Calculated properties

interstitial O near the interface of monoclinic HfO2(001) on amorphous SiO2, 2.1 Å into the monoclinic HfO2 from interface 1, bonded to 1 O at charge +2, bonded to 1 Hf + 2 Si at charge -2 | TASK (remark: one site in one model; includes a wider rearrangement of the stack; the defect moves or rebonds away from this site; not converged with the cell's size; its depth differs with its charge; the same calculation in HSE06 missed its lab check) | trap energy above the monoclinic HfO₂ valence band, +2/0 transition: 1.70 eV